Computed values

Calculations on MnNbO4 (space group C2/m) with r2SCAN + SOC yield a Mn orbital moment for magnetization along the b axis of -0.008 μ_B.